First-principles data

Q: What does SCAN+rVV10 give for Zn4Si3GeO12 [R3, #146] (remark: doubtful: it includes the strain energy of another functional's geometry)?
A: The ΔH_f is -2.22 eV/atom.

Task: estimate the rVV10 result for the (110) surface plane of IrRhGe4 [I4_1/amd, #141] (film 4.2 angstroms in thickness).
Answer: density of states within about 0.2 eV of the Fermi energy 0.466 states/eV per atom

Q: What does TM give for gallium-site tin (Sn_{Ga}) in rock-salt GaTe (1 of 27 replaced) (remark: doubtful: it includes the strain energy of another functional's geometry)?
A: The energy of substitution is 0.16 eV.

Q: What does hybrid DFT (HSE06) give for the (110) surface plane of VO2(R) (film 12.8 angstroms in thickness) (remark: doubtful)?
A: The EA is 6.39 eV.

Task: estimate the MS1 result for a sheet of In6Ga2TeSe7 (remark: doubtful).
Answer: EA 4.09 eV

Q: What does DFT-PBEsol give for the (100) surface plane of Sc4FeRh3 [I4/mmm, #139] (film 6.7 angstroms in thickness)?
A: The net magnetic moment μ is 0.16 μB per atom.

Task: estimate the PET-MAD-S 1.6 (machine-learned potential) result for B substituting for C (next to 6 Ti) in Zr2WTi2C5 [R-3m] (1 in 20).
Answer: energy of substitution 1.19 eV

Task: estimate the PET-OMAD-S (machine-learned potential) result for the (10-10) surface plane of ScAu5 [P-62m, #189] (film 13.0 angstroms in thickness).
Answer: surface energy 1.20 J/m²

Task: estimate the mBEEF result for Ca2MgInO [P4/mmm] (remark: doubtful: the cell and its end members may not have kept one structure).
Answer: ΔE_mix vs. Pm-3m Ca3InO and Pm-3m Mg3InO -15.01 meV/atom

Task: estimate the DFT-PBEsol result for Cu5AuSn2 [Amm2, #38].
Answer: ΔH_f -0.03 eV/atom

Q: What does DFT-PBEsol give for rhodium-site gold (Au_{Rh}) in Mg3YRhNi7 [R3m, #160] (1 of 4 replaced)?
A: The energy of substitution is -0.09 eV.

Task: estimate the AM05 result for arsenic-site silicon (Si_{As}) in CsZnAs [C2/m, #12] (1 of 12 replaced) (remark: doubtful).
Answer: total magnetic moment per cell 0.154 Bohr magnetons and largest local spin magnetic moment μ_spin 0.075 Bohr magnetons